Relaxed structures from a DFT study of these cases:
- a Si vacancy with added H near the interface of pseudomorphic Si0.75Ge0.25 on Si(001)
- a Si vacancy near the interface of pseudomorphic Si0.75Ge0.25 on Si(001)

They can include metastable forms and reference structures, such as a clean host or a free molecule. Learned potentials proposed many of the starting structures, and made any amorphous part.

A periodic cell (Ge30HSi209, charge -3), relaxed in r2SCAN:
240
Lattice="12.174 0 0 0 12.174 0 0 0 32.9198" pbc="T T T"
Si 7.914 0.594 0.687
Si 11.562 1.851 0.695
Si 3.037 3.028 0.709
Si 6.678 4.282 0.686
Ge 10.341 5.472 0.712
Si 1.828 6.68 0.707
Si 5.466 7.92 0.704
Ge 9.118 9.129 0.712
Ge 0.626 10.303 0.691
Si 4.268 11.56 0.714
Ge 0.016 0.023 2.091
Si 3.662 1.213 2.081
Ge 7.312 2.441 2.083
Si 10.97 3.632 2.107
Si 2.409 4.848 2.062
Si 6.107 6.105 2.055
Si 9.751 7.308 2.123
Si 1.233 8.476 2.111
Si 4.858 9.735 2.089
Si 8.475 10.976 2.09
Ge 4.252 5.498 3.441
Si 7.912 6.71 3.441
Si 1.869 0.61 3.47
Si 5.472 1.798 3.464
Si 9.166 3.031 3.479
Si 0.606 4.277 3.462
Si 11.583 7.895 3.48
Si 3.042 9.136 3.471
Si 6.674 10.353 3.464
Ge 10.31 11.568 3.501
Si 6.095 0.005 4.843
Si 3.619 7.322 4.848
Si 7.302 8.519 4.796
Si 10.982 9.711 4.835
Si 2.473 10.976 4.832
Si 9.727 1.246 4.896
Ge 1.218 2.437 4.872
Ge 4.876 3.628 4.882
Ge 8.538 4.881 4.858
Si 0.01 6.08 4.861
Si 7.897 0.644 6.229
Si 1.83 6.689 6.231
Ge 5.488 7.892 6.216
Ge 9.143 9.085 6.209
Ge 0.629 10.372 6.234
Si 4.269 11.621 6.21
Si 11.543 1.831 6.275
Si 3.038 3.055 6.293
Si 6.714 4.258 6.271
Si 10.389 5.471 6.259
Si 3.668 1.233 7.629
Si 7.315 2.445 7.627
Si 10.971 3.657 7.644
Si 2.44 4.886 7.631
Si 6.092 6.06 7.634
Si 9.732 7.256 7.629
Si 1.224 8.504 7.595
Ge 4.895 9.795 7.614
Ge 8.551 10.982 7.624
Si 0.01 0.035 7.653
Si 1.845 0.64 9
Si 5.49 1.865 8.991
Si 9.14 3.039 9.001
Si 0.625 4.277 9.009
Si 4.275 5.457 8.997
Si 7.915 6.659 8.987
Ge 11.568 7.924 9.013
Ge 3.021 9.151 9.017
Si 6.726 10.369 9.018
Si 10.388 11.583 9.035
Ge 6.136 0.046 10.396
Si 9.744 1.223 10.377
Si 1.268 2.467 10.368
Si 4.886 3.659 10.391
Si 8.507 4.852 10.362
Si 0.039 6.086 10.397
Ge 3.679 7.276 10.428
Ge 7.33 8.515 10.392
Si 10.969 9.771 10.424
Si 2.395 10.999 10.388
Si 7.969 0.654 11.811
Ge 11.603 1.814 11.752
Si 3.063 3.072 11.765
Si 6.714 4.269 11.762
Ge 10.334 5.524 11.752
Si 1.823 6.685 11.806
Si 5.521 7.884 11.818
Si 9.154 9.173 11.794
Si 0.627 10.352 11.783
Ge 4.239 11.592 11.781
Si 1.258 8.534 13.141
Si 3.63 1.264 13.155
Si 7.353 2.486 13.16
Ge 10.971 3.672 13.192
Si 2.465 4.875 13.16
Si 6.136 6.068 13.174
Si 9.72 7.354 13.162
Ge 4.903 9.726 13.205
Si 8.544 10.99 13.163
Si 0.029 12.154 13.166
Si 1.849 0.589 14.523
Ge 5.495 1.849 14.538
Si 0.662 4.27 14.532
Si 4.297 5.486 14.522
Ge 11.575 7.961 14.536
Si 10.369 11.582 14.517
Si 9.12 3.128 14.59
Si 7.938 6.719 14.564
Si 3.042 9.113 14.569
Si 6.761 10.367 14.575
Ge 9.732 1.243 15.919
Ge 1.243 2.429 15.929
Si 4.904 3.703 15.935
Ge 0.053 6.079 15.945
Si 3.701 7.29 15.905
Si 7.361 8.543 15.946
Si 10.957 9.808 15.923
Si 2.429 10.953 15.909
Si 6.09 12.164 15.932
Si 8.595 4.958 15.995
Si 7.88 0.623 17.303
Si 11.565 1.846 17.332
Si 3.097 3.068 17.304
Si 6.734 4.317 17.296
Si 1.899 6.747 17.297
Si 5.511 7.93 17.279
Si 9.187 9.147 17.328
Si 0.624 10.327 17.282
Si 4.252 11.549 17.277
Si 10.398 5.638 17.424
Si 3.656 1.21 18.642
Si 7.309 2.466 18.647
Si 2.477 4.899 18.646
Si 0.965 8.418 18.63
Si 8.492 10.974 18.641
Si 12.15 12.149 18.646
Si 10.967 3.701 18.661
Si 6.18 6.141 18.676
Si 4.802 9.713 18.655
Si 10.098 7.6 18.873
Si 2.892 9.06 19.922
Si 1.819 0.57 19.994
Si 5.482 1.823 20.002
Si 9.139 3.063 20.015
Si 0.656 4.227 20.007
Si 4.316 5.493 20.005
Si 8.071 6.797 19.987
Si 6.661 10.329 19.996
Si 10.32 11.527 20.018
H 11.88 7.136 20.633
Si 10.82 9.53 21.161
Si 9.728 1.206 21.345
Si 8.531 4.909 21.347
Si 3.619 7.303 21.34
Si 2.381 10.884 21.328
Si 1.226 2.392 21.358
Si 4.877 3.65 21.361
Si 7.285 8.523 21.379
Si 6.063 12.156 21.356
Si 0.051 5.956 21.463
Si 0.48 10.239 22.581
Si 7.9 0.592 22.712
Si 11.556 1.794 22.713
Si 3.047 3.02 22.718
Si 6.707 4.266 22.709
Si 5.445 7.908 22.704
Si 9.114 9.155 22.714
Si 4.216 11.527 22.692
Si 10.34 5.443 22.757
Si 1.859 6.648 22.764
Si 1.184 8.509 24.042
Si 12.152 12.086 24.009
Si 3.635 1.181 24.066
Si 7.298 2.423 24.068
Si 10.945 3.61 24.099
Si 2.451 4.827 24.108
Si 6.071 6.083 24.07
Si 9.722 7.309 24.066
Si 4.848 9.727 24.074
Si 8.493 10.947 24.094
Si 1.792 0.567 25.404
Si 5.466 1.804 25.424
Si 0.602 4.236 25.448
Si 7.904 6.689 25.43
Si 11.553 7.894 25.429
Si 3.011 9.123 25.416
Si 6.669 10.341 25.446
Si 10.338 11.548 25.425
Si 9.117 3.013 25.451
Si 4.269 5.455 25.454
Si 9.734 1.19 26.806
Si 1.204 2.399 26.79
Si 4.87 3.624 26.802
Si 8.507 4.855 26.793
Si 12.163 6.071 26.797
Si 3.633 7.297 26.783
Si 7.291 8.51 26.796
Si 10.947 9.723 26.793
Si 2.42 10.943 26.792
Si 6.066 12.162 26.805
Si 5.462 7.901 28.149
Si 7.9 0.588 28.161
Si 11.558 1.812 28.166
Si 3.033 3.022 28.151
Si 6.69 4.239 28.165
Si 10.335 5.461 28.157
Si 1.817 6.685 28.156
Si 9.121 9.118 28.157
Si 0.598 10.337 28.156
Si 4.24 11.558 28.164
Si 3.64 1.209 29.53
Si 7.299 2.415 29.529
Si 10.95 3.642 29.529
Si 2.429 4.856 29.513
Si 6.069 6.073 29.515
Si 9.726 7.289 29.516
Si 1.214 8.514 29.52
Si 4.862 9.726 29.514
Si 8.513 10.943 29.526
Si 12.171 12.161 29.525
Si 1.819 0.602 30.894
Si 5.47 1.816 30.895
Si 9.123 3.03 30.89
Si 0.61 4.256 30.884
Si 4.25 5.468 30.889
Si 7.894 6.688 30.875
Si 11.557 7.898 30.872
Si 3.046 9.117 30.883
Si 6.684 10.338 30.883
Si 10.344 11.563 30.883
Si 8.491 4.86 32.232
Si 0.017 6.089 32.241
Si 7.271 8.506 32.238
Si 10.95 9.726 32.216
Si 2.47 10.952 32.239
Si 9.742 1.21 32.259
Si 1.215 2.432 32.253
Si 4.855 3.644 32.258
Si 3.647 7.295 32.259
Si 6.084 12.162 32.255

A periodic cell (Ge30HSi209, charge -2, net moment 1 μB), relaxed in r2SCAN:
240
Lattice="12.174 0 0 0 12.174 0 0 0 32.9198" pbc="T T T"
Si 7.912 0.591 0.681
Si 11.563 1.845 0.688
Si 3.036 3.023 0.703
Si 6.677 4.278 0.681
Ge 10.34 5.467 0.706
Si 1.826 6.676 0.701
Si 5.465 7.915 0.699
Ge 9.117 9.126 0.706
Ge 0.626 10.3 0.684
Si 4.267 11.556 0.708
Ge 0.015 0.019 2.085
Si 3.66 1.209 2.077
Ge 7.309 2.437 2.078
Si 10.969 3.628 2.101
Si 2.408 4.844 2.058
Si 6.106 6.101 2.052
Si 9.751 7.303 2.115
Si 1.231 8.474 2.104
Si 4.857 9.731 2.084
Si 8.473 10.972 2.084
Ge 4.25 5.493 3.439
Si 7.911 6.707 3.436
Si 1.866 0.606 3.468
Si 5.47 1.794 3.461
Si 9.163 3.027 3.474
Si 0.604 4.272 3.458
Si 11.581 7.892 3.475
Si 3.04 9.132 3.466
Si 6.672 10.349 3.46
Ge 10.308 11.565 3.496
Si 6.092 0.001 4.842
Si 3.617 7.318 4.844
Si 7.299 8.516 4.793
Si 10.977 9.709 4.832
Si 2.47 10.972 4.829
Si 9.723 1.243 4.894
Ge 1.215 2.433 4.87
Ge 4.873 3.625 4.879
Ge 8.536 4.877 4.854
Si 0.009 6.077 4.858
Si 7.891 0.642 6.228
Si 1.827 6.684 6.23
Ge 5.484 7.889 6.211
Ge 9.139 9.083 6.208
Ge 0.624 10.368 6.23
Si 4.266 11.616 6.208
Si 11.538 1.827 6.273
Si 3.035 3.051 6.289
Si 6.711 4.255 6.267
Si 10.386 5.467 6.255
Si 0.004 0.032 7.649
Si 3.663 1.228 7.628
Si 7.31 2.444 7.628
Si 10.966 3.654 7.643
Si 2.437 4.881 7.631
Si 6.089 6.058 7.631
Si 9.731 7.253 7.625
Si 1.218 8.502 7.593
Ge 4.89 9.791 7.612
Ge 8.546 10.98 7.623
Si 1.838 0.637 8.999
Si 5.483 1.862 8.992
Si 9.134 3.037 9.004
Si 0.62 4.272 9.01
Si 4.271 5.454 8.997
Si 7.913 6.656 8.984
Ge 11.563 7.921 9.012
Ge 3.014 9.148 9.014
Si 6.72 10.365 9.016
Si 10.383 11.582 9.035
Ge 6.13 0.041 10.395
Si 9.741 1.223 10.382
Si 1.258 2.461 10.372
Si 4.878 3.658 10.394
Si 8.502 4.852 10.364
Si 0.034 6.083 10.397
Ge 3.673 7.274 10.425
Ge 7.329 8.512 10.389
Si 10.963 9.769 10.423
Si 2.386 10.996 10.385
Si 7.964 0.648 11.812
Ge 11.596 1.81 11.765
Si 3.05 3.074 11.769
Si 6.706 4.266 11.763
Ge 10.332 5.519 11.753
Si 1.818 6.683 11.807
Si 5.516 7.882 11.81
Si 9.15 9.169 11.796
Si 0.618 10.352 11.784
Ge 4.23 11.591 11.774
Si 1.248 8.534 13.142
Si 3.626 1.264 13.152
Si 7.346 2.482 13.16
Ge 10.966 3.674 13.201
Si 2.45 4.878 13.172
Si 6.128 6.07 13.172
Si 9.716 7.349 13.163
Ge 4.897 9.726 13.193
Si 8.543 10.985 13.169
Si 0.017 12.145 13.18
Si 1.842 0.602 14.519
Ge 5.487 1.849 14.538
Si 4.291 5.481 14.524
Ge 11.569 7.958 14.539
Si 10.362 11.566 14.543
Si 9.112 3.119 14.589
Si 0.646 4.283 14.559
Si 7.931 6.714 14.559
Si 3.037 9.116 14.559
Si 6.748 10.364 14.568
Ge 9.731 1.242 15.929
Ge 1.234 2.431 15.939
Si 4.888 3.697 15.941
Si 3.702 7.296 15.897
Si 7.356 8.543 15.93
Si 2.449 10.969 15.89
Si 6.096 12.167 15.926
Si 8.578 4.949 15.99
Ge 0.01 6.092 15.982
Si 10.94 9.778 15.955
Si 7.882 0.615 17.311
Si 11.558 1.859 17.346
Si 3.082 3.07 17.32
Si 6.719 4.3 17.293
Si 1.916 6.695 17.284
Si 5.517 7.924 17.269
Si 0.626 10.395 17.256
Si 4.265 11.563 17.274
Si 9.159 9.103 17.351
Si 10.345 5.618 17.456
Si 3.661 1.214 18.648
Si 1.345 8.572 18.553
Si 4.902 9.745 18.637
Si 8.528 10.969 18.641
Si 12.161 0.003 18.667
Si 7.305 2.458 18.652
Si 10.967 3.702 18.689
Si 2.428 4.874 18.69
Si 6.117 6.113 18.665
Si 9.918 7.495 18.935
H 0.205 8.133 19.398
Si 1.829 0.6 20.007
Si 5.482 1.826 20.009
Si 9.131 3.054 20.02
Si 4.277 5.486 20.011
Si 7.957 6.73 20.009
Si 3.092 9.131 19.998
Si 6.715 10.343 20.007
Si 10.347 11.507 20.029
Si 0.589 4.326 20.083
Si 10.882 9.482 21.134
Si 12.064 6.265 21.232
Si 9.735 1.198 21.346
Si 1.209 2.437 21.346
Si 4.865 3.649 21.369
Si 8.528 4.887 21.377
Si 3.609 7.283 21.375
Si 7.269 8.506 21.385
Si 2.402 10.925 21.353
Si 6.074 12.161 21.362
Si 0.496 10.235 22.585
Si 7.911 0.588 22.715
Si 11.559 1.803 22.71
Si 3.029 3.034 22.719
Si 6.699 4.252 22.719
Si 10.403 5.46 22.687
Si 1.731 6.64 22.661
Si 5.439 7.895 22.725
Si 9.14 9.107 22.679
Si 4.233 11.546 22.712
Si 9.73 7.271 24.047
Si 1.191 8.49 24.023
Si 12.155 12.094 24.002
Si 3.637 1.202 24.071
Si 7.299 2.416 24.076
Si 10.938 3.634 24.068
Si 2.421 4.872 24.061
Si 6.072 6.071 24.083
Si 4.847 9.725 24.08
Si 8.518 10.92 24.059
Si 1.792 0.569 25.398
Si 5.467 1.806 25.431
Si 9.127 3.015 25.439
Si 0.598 4.241 25.421
Si 4.245 5.454 25.434
Si 7.913 6.677 25.425
Si 11.551 7.893 25.411
Si 3.004 9.112 25.41
Si 6.687 10.328 25.427
Si 10.344 11.541 25.415
Si 9.732 1.187 26.793
Si 1.203 2.407 26.772
Si 4.863 3.632 26.794
Si 8.51 4.846 26.791
Si 12.161 6.07 26.783
Si 3.634 7.291 26.778
Si 7.297 8.501 26.788
Si 10.948 9.716 26.782
Si 2.418 10.938 26.78
Si 6.076 12.152 26.792
Si 3.03 3.02 28.142
Si 10.338 5.459 28.149
Si 1.814 6.682 28.146
Si 5.464 7.895 28.14
Si 0.597 10.332 28.148
Si 4.244 11.548 28.148
Si 7.904 0.584 28.155
Si 11.559 1.81 28.151
Si 6.688 4.237 28.158
Si 9.123 9.116 28.151
Si 3.644 1.204 29.516
Si 7.298 2.412 29.52
Si 10.951 3.637 29.519
Si 2.428 4.854 29.505
Si 6.07 6.069 29.509
Si 9.727 7.286 29.509
Si 1.213 8.509 29.512
Si 4.864 9.72 29.506
Si 8.513 10.939 29.521
Si 12.172 12.16 29.513
Si 1.821 0.596 30.882
Si 5.469 1.812 30.886
Si 9.123 3.025 30.881
Si 0.61 4.251 30.877
Si 4.247 5.464 30.881
Si 7.894 6.684 30.869
Si 11.557 7.895 30.865
Si 3.046 9.112 30.875
Si 6.683 10.333 30.877
Si 10.345 11.56 30.874
Si 1.217 2.426 32.245
Si 8.492 4.855 32.226
Si 0.016 6.086 32.235
Si 7.27 8.502 32.233
Si 10.95 9.724 32.212
Si 2.47 10.949 32.231
Si 6.083 12.159 32.249
Si 9.742 1.207 32.252
Si 4.854 3.641 32.251
Si 3.645 7.291 32.254

A periodic cell (Ge30HSi209, charge -2, net moment 1 μB), relaxed in r2SCAN:
240
Lattice="12.174 0 0 0 12.174 0 0 0 32.9198" pbc="T T T"
Si 7.916 0.595 0.686
Si 11.565 1.85 0.693
Si 3.039 3.028 0.708
Si 6.681 4.282 0.687
Ge 10.344 5.471 0.711
Si 1.83 6.68 0.706
Si 5.469 7.92 0.704
Ge 9.121 9.13 0.711
Ge 0.629 10.304 0.69
Si 4.27 11.56 0.713
Ge 0.018 0.023 2.09
Si 3.663 1.213 2.081
Ge 7.313 2.441 2.083
Si 10.972 3.632 2.106
Si 2.411 4.848 2.062
Si 6.109 6.106 2.056
Si 9.754 7.307 2.12
Si 1.234 8.477 2.109
Si 4.861 9.736 2.088
Si 8.477 10.976 2.088
Ge 4.253 5.497 3.443
Si 7.915 6.711 3.441
Si 1.869 0.61 3.471
Si 5.473 1.798 3.465
Si 9.166 3.031 3.48
Si 0.607 4.276 3.463
Si 11.585 7.895 3.479
Si 3.044 9.136 3.47
Si 6.675 10.354 3.464
Ge 10.311 11.568 3.5
Si 6.095 0.005 4.846
Si 3.621 7.322 4.848
Si 7.303 8.52 4.797
Si 10.981 9.712 4.836
Si 2.473 10.976 4.832
Si 9.727 1.246 4.898
Ge 1.218 2.437 4.874
Ge 4.876 3.628 4.883
Ge 8.539 4.881 4.859
Si 0.012 6.08 4.862
Si 7.895 0.645 6.232
Si 1.831 6.689 6.233
Ge 5.488 7.893 6.215
Ge 9.143 9.086 6.212
Ge 0.627 10.371 6.233
Si 4.269 11.62 6.211
Si 11.543 1.83 6.276
Si 3.038 3.055 6.293
Si 6.714 4.258 6.271
Si 10.39 5.471 6.259
Si 3.666 1.232 7.631
Si 7.313 2.446 7.631
Si 10.969 3.657 7.645
Si 2.44 4.885 7.634
Si 6.092 6.062 7.634
Si 9.733 7.256 7.629
Si 1.221 8.505 7.596
Ge 4.893 9.794 7.615
Ge 8.549 10.983 7.626
Si 0.009 0.035 7.654
Si 1.843 0.639 9.003
Si 5.487 1.864 8.995
Si 9.138 3.04 9.005
Si 0.623 4.276 9.012
Si 4.274 5.458 8.999
Si 7.916 6.659 8.987
Ge 11.566 7.924 9.015
Ge 3.018 9.151 9.017
Si 6.723 10.368 9.019
Si 10.386 11.585 9.038
Ge 6.132 0.043 10.398
Si 9.745 1.225 10.383
Si 1.263 2.466 10.373
Si 4.882 3.661 10.394
Si 8.505 4.854 10.365
Si 0.037 6.086 10.4
Ge 3.674 7.277 10.428
Ge 7.329 8.515 10.393
Si 10.966 9.772 10.426
Si 2.391 10.997 10.39
Si 7.967 0.65 11.812
Ge 11.601 1.815 11.763
Si 3.057 3.077 11.768
Si 6.709 4.269 11.764
Ge 10.333 5.523 11.755
Si 1.819 6.687 11.81
Si 5.517 7.884 11.816
Si 9.151 9.171 11.797
Si 0.621 10.353 11.787
Ge 4.235 11.59 11.782
Si 1.25 8.536 13.148
Si 3.624 1.265 13.154
Si 7.347 2.482 13.158
Ge 10.972 3.678 13.2
Si 2.458 4.88 13.169
Si 6.125 6.07 13.175
Si 9.718 7.353 13.165
Ge 4.894 9.723 13.205
Si 8.544 10.987 13.169
Si 0.024 12.152 13.176
Si 1.847 0.591 14.525
Ge 5.489 1.848 14.537
Si 4.287 5.494 14.531
Ge 11.569 7.96 14.545
Si 10.369 11.57 14.534
Si 9.114 3.12 14.584
Si 0.655 4.287 14.552
Si 7.93 6.717 14.558
Si 3.035 9.114 14.574
Si 6.751 10.366 14.572
Ge 9.732 1.241 15.921
Ge 1.239 2.433 15.928
Si 4.893 3.701 15.933
Si 3.674 7.292 15.921
Si 7.348 8.54 15.938
Si 10.965 9.798 15.95
Si 2.426 10.957 15.91
Si 6.088 12.165 15.93
Si 8.578 4.949 15.984
Ge 0.044 6.096 15.978
Si 7.881 0.618 17.303
Si 11.565 1.846 17.332
Si 3.088 3.074 17.307
Si 6.721 4.308 17.292
Si 1.877 6.787 17.343
Si 5.5 7.931 17.272
Si 9.167 9.135 17.325
Si 0.643 10.318 17.303
Si 4.255 11.552 17.275
Si 10.364 5.621 17.424
Si 3.658 1.214 18.64
Si 7.304 2.461 18.645
Si 2.452 4.904 18.648
Si 8.512 10.974 18.642
Si 12.163 12.154 18.643
Si 10.956 3.694 18.662
Si 6.126 6.125 18.664
Si 0.992 8.466 18.725
Si 4.841 9.726 18.654
Si 9.956 7.527 18.862
Si 2.949 9.086 19.92
Si 1.827 0.572 19.995
Si 5.481 1.823 20.003
Si 9.134 3.049 20.014
Si 0.641 4.223 20.009
Si 4.284 5.487 20.008
Si 7.991 6.758 19.982
Si 6.687 10.336 19.994
Si 10.345 11.516 20.015
H 11.886 7.135 20.592
Si 10.883 9.506 21.122
Si 9.734 1.193 21.343
Si 8.521 4.895 21.346
Si 3.628 7.314 21.338
Si 2.402 10.892 21.332
Si 1.226 2.392 21.356
Si 4.872 3.649 21.362
Si 0.044 5.968 21.448
Si 7.289 8.52 21.377
Si 6.074 12.157 21.355
Si 0.495 10.245 22.577
Si 7.907 0.588 22.714
Si 11.558 1.791 22.712
Si 3.045 3.022 22.718
Si 6.703 4.259 22.712
Si 10.338 5.444 22.744
Si 5.452 7.909 22.706
Si 9.148 9.145 22.677
Si 4.228 11.536 22.695
Si 1.856 6.66 22.75
Si 1.19 8.515 24.04
Si 12.16 12.089 24.011
Si 3.642 1.188 24.069
Si 7.301 2.42 24.069
Si 10.947 3.612 24.089
Si 2.451 4.838 24.099
Si 6.077 6.083 24.07
Si 9.728 7.309 24.056
Si 4.854 9.729 24.074
Si 8.51 10.93 24.074
Si 1.796 0.572 25.403
Si 5.471 1.806 25.428
Si 9.121 3.014 25.447
Si 0.604 4.239 25.44
Si 4.27 5.457 25.449
Si 7.912 6.689 25.425
Si 11.557 7.896 25.424
Si 3.016 9.124 25.416
Si 6.682 10.338 25.435
Si 10.343 11.545 25.42
Si 9.737 1.19 26.8
Si 1.21 2.404 26.785
Si 4.872 3.629 26.801
Si 8.513 4.856 26.791
Si 12.166 6.074 26.793
Si 3.638 7.298 26.782
Si 7.297 8.51 26.792
Si 10.951 9.723 26.79
Si 2.424 10.946 26.789
Si 6.075 12.159 26.799
Si 5.468 7.901 28.146
Si 7.905 0.589 28.159
Si 11.562 1.813 28.161
Si 3.037 3.024 28.151
Si 6.694 4.242 28.162
Si 10.34 5.462 28.155
Si 1.821 6.686 28.153
Si 9.125 9.119 28.155
Si 0.602 10.336 28.153
Si 4.247 11.557 28.158
Si 3.647 1.209 29.526
Si 7.302 2.417 29.525
Si 10.954 3.641 29.526
Si 2.433 4.858 29.512
Si 6.073 6.074 29.514
Si 9.73 7.29 29.514
Si 1.217 8.514 29.517
Si 4.867 9.726 29.511
Si 8.518 10.944 29.524
Si 0.002 12.162 29.521
Si 1.824 0.601 30.89
Si 5.473 1.818 30.893
Si 9.126 3.03 30.887
Si 0.614 4.256 30.882
Si 4.252 5.469 30.887
Si 7.898 6.688 30.874
Si 11.561 7.899 30.87
Si 3.05 9.117 30.881
Si 6.687 10.339 30.881
Si 10.348 11.563 30.88
Si 8.495 4.86 32.232
Si 0.019 6.09 32.24
Si 7.274 8.507 32.238
Si 10.953 9.727 32.217
Si 2.473 10.953 32.237
Si 9.744 1.21 32.257
Si 1.219 2.432 32.251
Si 4.858 3.646 32.258
Si 3.649 7.296 32.259
Si 6.087 12.163 32.254
